When H substituting for O in ZnO in F-43m (25% H) is calculated with DFT (LDA), the calculated largest eigenvalue gap in the neighborhood of the Fermi level is 2.116 eV and the calculated energy separation between the highest filled and lowest empty states is 0.000 eV. Experiment gives undoped ZnO (zinc blende, F-43m) a band gap of 3.27 eV.

We ran hybrid DFT (HSE06) on trigonal AgPt₂ in P3, No. 143 and found that its electronic density of states near the Fermi level (within about 0.4 eV) is 0.551 states/eV per atom.

When the (001) facet of tetragonal MnSbTi in P4/nmm, No. 129 (t_film = 6.0 Å) is calculated with DFT (r2SCAN), the electronic density of states near the Fermi level (within about 0.2 eV) is 0.387 states/eV per atom.

When orthorhombic Co₂Ta₃V in Fmm2, No. 42 is calculated with hybrid DFT (HSE06), the mean atomic volume is 15 Å3/atom.

When a sheet of monoclinic CaCl₆Mn in C2, No. 5 (2L) is calculated with rVV10 (remark: doubtful), the orientationally averaged effective hole mass (harmonic average) is 7.059 m_e.

We ran DFT-PBEsol on rhombohedral Ni₂PdPt in R3̄m, No. 166 and found that its formation energy from the elements is 0.1 eV/atom.

When tetragonal CuIr₃Y₄ in P4/mmm, No. 123 is calculated with DFT (r2SCAN), the mean atomic volume is 20 Å3/atom.

We ran SevenNet-0 (machine-learned potential) on hexagonal Ga₆LaNi₄ in P6̄m2, No. 187 and found that its mean atomic volume is 15 Å3/atom.